Calculated properties

| Compound | Symmetry | Theory | Result |
|---|---|---|---|
| Cs3PbCd2Br9 | P-3m1 | HSE06 | computed smallest valence-to-conduction band separation at the same k-point 3.15 eV; computed E$_{g}$^SOC 2.06 eV; computed lowest direct energy gap with spin–orbit effects 2.88 eV |
| Ga$_{9}$LaPd$_{3}$ | C2/m, monoclinic | r²SCAN | free-carrier plasma energy without interband screening 4.35 eV; smallest eigenvalue of the unscreened plasma frequency tensor 4.19 eV; lowest bulk plasmon energy 14.03 eV; LSPR quality factor −ε′/ε″ (λ = 633 nm) 0.40; opaque-surface solar absorptance α$_{sol}$ 31 %; visible light transmission (VLT) through a 10 nm film 16 % |
| CuGa$_{2}$LaZn | I-4m2, tetragonal | r²SCAN | shear elastic modulus 49.1 GPa; Young's modulus (Y) 124 GPa; Poisson ratio 0.26; mass per unit volume 7.15 g/cc; bulk modulus −V(∂P/∂V) 86.5 GPa; elastic anisotropy index Aᵁ 0.20 |
| Co$_{5}$MgTi$_{4}$ | P4/mmm, tetragonal | r²SCAN | computed energy band gap 0.00 eV |
| Ru$_{3}$Sc$_{2}$Zn | R-3m, rhombohedral | r²SCAN | B$_{0}$ 164 GPa |
| Co5Ir | Amm2 | r²SCAN | net spin moment 1.61 μB per atom |
| AgGe$_{4}$Pd$_{3}$Y$_{2}$ | P-4m2, tetragonal | r²SCAN | optical absorption per unit volume of a small spherical particle in water between 400 and 700 nm 23 μm²/μm³; optical absorption per unit volume of a small spherical particle in water between 700 and 1350 nm 6.0 μm²/μm³ |
| Li$_{5}$NpSe$_{5}$ | C2/m, monoclinic | r²SCAN | ΔE to next VB (same spin) 0.02 eV |